Computed values

[PBE+D3(BJ)] Zn2NCl in R3m, No. 160: lattice constant a = 3.447 Å, lattice constant c = 19.35 Å, density = 4.509 g/cm³, mean distance to the nearest neighbour = 2.053 Å, mean spacing of the layers = 6.449 Å
[GGA-PBE] CuAlSSe in Cm, Cl substituting for S, under -2.25% of biaxial strain in the (11-20) plane (on the ordered crystal's own axes), 25% Cl: lattice constant a = 6.573 Å, lattice constant b = 4.163 Å, lattice constant c = 6.650 Å, mean distance from the doped site to its 4 nearest neighbours = 2.889 Å, change in volume per atom = 5.777 %
[PBE+D3(BJ)] CrVS4 in P-6m2: lattice constant a = 3.069 Å, lattice constant c = 11.68 Å
[LDA] cadmium zinc selenide (CdZn2Se3) in P3m1, No. 156: lattice constant a = 4.037 Å, lattice constant c = 9.983 Å
[GGA-PBEsol] scandium tantalum oxide (ScTaO4) in Pc, No. 7: lattice constant a = 5.011 Å, lattice constant b = 5.073 Å, lattice constant c = 5.141 Å
[GGA-PBEsol] CoPd intermetallic in Pmmm, No. 47: lattice constant a = 2.645 Å, lattice constant b = 3.540 Å, lattice constant c = 8.138 Å, density = 10.81 g/cm³, mean distance to the nearest neighbour = 2.468 Å, shortest distance between two atoms = 2.313 Å
[GGA-PBEsol] SnGe7 in Cm, As substituting for Ge (site 7 of 7), 1 in 28: lattice constant a = 15.16 Å, lattice constant b = 4.103 Å, lattice constant c = 7.114 Å, mean distance from the doped site to its 4 nearest neighbours = 2.544 Å, change in volume per atom = 0.405 %
[GGA-PBE] indium gallium aluminum nitride (In2GaAl3N6) in P31m, No. 157, germanium-for-aluminum substitution, 1 in 9: lattice constant a = 5.705 Å, lattice constant c = 5.393 Å, mean distance from the doped site to its 4 nearest neighbours = 1.961 Å, change in volume per atom = 1.263 %
[GGA-PBE] potassium sodium selenide (KNaSe) in F-43m, No. 216, strontium-for-potassium substitution, 12.5% Sr: lattice constant a = 7.387 Å, mean distance from the doped site to its 4 nearest neighbours = 3.035 Å, change in volume per atom = 1.445 %
[GGA-PBEsol] ZnGeN2 in R3m: lattice constant a = 3.186 Å, lattice constant c = 15.76 Å, density = 5.968 g/cm³, mean distance to the nearest neighbour = 1.880 Å, shortest distance between two atoms = 1.796 Å
[r²SCAN] C49 TiSi2, antimony-for-silicon substitution (12-fold site), 5% Sb: lattice constant a = 3.552 Å, lattice constant b = 13.73 Å, lattice constant c = 3.590 Å, mean distance from the doped site to its 12 nearest neighbours = 2.875 Å, change in volume per atom = 2.829 %
[rev-vdW-DF2] GeS in R3m, No. 160: lattice constant a = 3.796 Å, lattice constant c = 9.871 Å, density = 4.234 g/cm³, mean distance to the nearest neighbour = 2.556 Å, mean distance from S to its 3 nearest neighbours = 2.556 Å; vs experiment: GeS (amorphous): density 3.31 g/cm³